Formula & Theory & Equilibrium interface separation d$_{eq}$ [Å] \\
\hline
Nb(110)/Zr-terminated orthorhombic perovskite-structured SrZrO$_3$(101) & r2SCAN+rVV10 & 1.74 \\